PBE gives a sheet of ordered Hf0.5Zr0.5S2 (uniaxial strain of +1% in the sheet plane, transverse to the shortest primitive vector) an in-plane transverse strain of -0.177 %.
PBEsol gives a sheet of Ni2PClBr2 (-1.5% uniaxial strain in its plane, at right angles to a shortest lattice vector) an in-plane transverse strain of 0.062 %.
PBEsol gives a sheet of Hf2ZrTaSe8 (uniaxial strain of -0.5% in the sheet plane, transverse to the shortest primitive vector) an in-plane transverse strain of 0.098 %.
PBEsol gives a sheet of MoVS4 (uniaxial strain of -1% in the sheet plane, transverse to the shortest primitive vector) an in-plane transverse strain of 0.248 %.
LDA gives a sheet of arsenic(III) selenide (-2.4% uniaxial strain along the shortest lattice vector) an in-plane transverse strain of 1.133 %.
PBEsol predicts that a sheet of Hf2ZrS3Se3 (+2% uniaxial strain along a shortest lattice vector) has an in-plane transverse strain of -0.393 %.
PBEsol predicts that a sheet of ordered Mg0.5Cd0.5Cl2 (uniaxial strain of +2% in the sheet plane, transverse to the shortest primitive vector) has an in-plane transverse strain of -0.609 %.
PBE predicts that a sheet of ZrSnS4 (uniaxial strain of +1% in the sheet plane, transverse to the shortest primitive vector) has an in-plane transverse strain of -0.185 %.
PBEsol predicts that a sheet of SnGeSSe (+2% uniaxial strain along the shortest lattice vector) has an in-plane transverse strain of -1.565 %.
PBE gives a sheet of SnPtSe4 (uniaxial strain of +1.2% in the sheet plane, transverse to the shortest primitive vector) an in-plane transverse strain of -0.237 %.
PBEsol gives a sheet of In2GaSe2S (+1.5% uniaxial strain along the shortest lattice vector) an in-plane transverse strain of -0.422 %.
PBEsol predicts that a sheet of HfSnSeS3 (+2% uniaxial strain along a shortest lattice vector) has an in-plane transverse strain of -0.699 %.
PBE predicts that a sheet of ordered MoS0.5Se1.5 (+1% uniaxial strain along the shortest lattice vector) has an in-plane transverse strain of -0.236 %.
PBE gives a sheet of vanadia (+1.2% uniaxial strain along the shortest lattice vector) an in-plane transverse strain of -0.944 %.
PBE predicts that a sheet of NbMoS3Se (-0.75% uniaxial strain along the shortest lattice vector) has an in-plane transverse strain of 0.194 %.
r²SCAN gives a sheet of TiPtSe2Te2 (+1% uniaxial strain along the shortest lattice vector) an in-plane transverse strain of -0.172 %.